DFT results

Within r2SCAN, polar orthorhombic (Pca21) Hf0.5Zr0.5O2 with Er on 6.25% of the cation sites and compensating vacancies on 1.56% of the O sites ((111) film at 0% biaxial strain, one quasi-random Hf15Zr15Er2O63 cell, lowest unconstrained path found for polarization reversal in 32 formula units) (remark: not checked against measurements) is found to have a switching barrier of 42.6 meV per formula unit.